Rb2FeTe3O12 [R-3m] was studied in r²SCAN, where its 5p orbital population per Te atom (occupied states) equals 1.3, its band center ε_5p − E$_{VBM}$ of occupied Te states equals -6.58 eV, its 2p orbital population per O atom (occupied states) equals 5.0 and its band center ε_2p − E$_{VBM}$ of occupied O states equals -3.29 eV.